We ran revPBE on the (11-20) face of Al2GaP3 (space group No. 156) (t_film = 3.9 Å) and found that its EA is 3.51 eV.

We ran PBEsol on a two-dimensional structure of Si3H (Cl-terminated in place of the outermost H) and found that its EA is 4.86 eV.

We ran SCAN on a two-dimensional structure of GaIn3S4 (space group No. 8) (2-layer) (remark: doubtful) and found that its EA is 4.81 eV.

We ran HSE06@PBE on a two-dimensional structure of CdH2O2 (space group No. 164) (3-layer) and found that its EA is 2.05 eV.

We ran HSE06@PBE on a sheet of MoSe2 and found that its EA is 3.32 eV.

When the (11-20) face of SnPbSSe (space group No. 160) (t_film = 4.2 Å) is calculated with PBEsol, the EA is 3.39 eV.

When a two-dimensional structure of tungsten sulfide selenide (space group No. 164) (1 ML) is calculated with optB88-vdW (remark: doubtful), the EA is 3.55 eV.

When the (0 1 0) face of ZnCdTe2 (space group No. 8) (t_film = 8.8 Å) is calculated with PBE, the EA is 3.60 eV.

We ran PBEsol+D3(BJ) on a two-dimensional structure of CdMgCl4 (space group No. 12) (2-layer) and found that its EA is 3.93 eV.

When the (0 1 0) face of baddeleyite (zirconium(IV) oxide) (t_film = 7.9 Å) is calculated with LDA, the EA is 1.90 eV. As measured, ZrO2 (phase not stated) has an electron affinity of 2.07 eV.

We ran PBE on the (0 1 0) face of AlBN2 (space group No. 8) (t_film = 5.3 Å) and found that its EA is 3.13 eV.

When the (100) surface of CdZn4Se5 (space group I-4m2) (6.2 Å film) is calculated with PBEsol, the EA is 3.87 eV.

When the (1 0 0) face of disilver sulfide (space group No. 63) (t_film = 9.3 Å) is calculated with LDA, the EA is 4.55 eV. In the lab, Ag2S (P21/c) shows an electron affinity of 3.66 eV.

When the (10-10) surface of Cd3MgZn2O6 (space group P31m) (15.2 Å film) is calculated with r²SCAN, the EA is 4.68 eV.

When a two-dimensional structure of SnZrS4 (space group No. 10) (1 ML) is calculated with HSE06, the EA is 6.03 eV.

When the (0 1 0) face of InSc3YN5 (space group No. 44) (t_film = 6.9 Å) is calculated with r²SCAN, the EA is 2.66 eV.

We ran PBEsol on the (0 1 0) face of AlScN2 (space group No. 8) (t_film = 10.2 Å) and found that its EA is 1.99 eV.

We ran PBEsol on the (11-20) face of SnGe3 (space group No. 160) (4.2 Å layer with hydrogen surface passivation) and found that its EA is 3.29 eV.

When a two-dimensional structure of ScSbSeTe2 (space group No. 160) (1 ML) is calculated with LDA (remark: doubtful), the EA is 4.34 eV.

When a two-dimensional structure of BiSbSTe2 (space group No. 160) (3-layer) is calculated with HSE06@PBE (remark: doubtful), the EA is 4.22 eV.

When a two-dimensional structure of Pd2Pt2Se4Te3S is calculated with r²SCAN (remark: doubtful), the EA is 3.79 eV.

We ran HSE06 on a slab cut parallel to the (001) plane of strontium monosulfide (roughly 9 angstroms thick) and found that its EA is 1.66 eV.

When the (11-20) face of In2PAs (space group No. 156) (t_film = 8.4 Å) is calculated with PBEsol, the EA is 3.96 eV.

When the (11-20) face of Hg2STe (space group No. 160) (t_film = 8.8 Å) is calculated with LDA, the EA is 4.73 eV.

We ran PBE+D3 on a two-dimensional structure of InBiSe3 (space group No. 11) (2-layer) and found that its EA is 5.11 eV.

When the (0 1 0) face of ZrSi3O8 (space group No. 65) (t_film = 9.5 Å) is calculated with HSE06@PBE, the EA is 3.50 eV.

We ran PBEsol on a two-dimensional structure of NbSe2Br2 (space group No. 2) (1 ML) and found that its EA is 4.21 eV.

We ran HSE06 on the (11-20) surface of Al2CS (space group R3m) (5.2 Å film) (remark: doubtful: the step to a band edge, which was taken from another method's bands, may not hold here) and found that its EA is 4.13 eV.

We ran rSCAN on a neutral O-site vacancy (3-fold site) in a sheet of MgH4ZnO4 (periodic cell with 20 atoms) (remark: doubtful) and found that its EA is 0.77 eV.

We ran HSE06 on Zn replacing Sb in a sheet of BiSbSeTe2 (dopant: Zn, 14.3%) (remark: doubtful) and found that its EA is 5.58 eV.

When the (0 1 0) face of SnSi5 (space group No. 44) (11.9 Å layer with hydrogen surface passivation) is calculated with HSE06@PBE, the EA is 3.39 eV.

When the (1 0 0) face of TiSnPb2O6 (space group No. 87) (t_film = 8.5 Å) is calculated with PBE, the EA is 4.10 eV.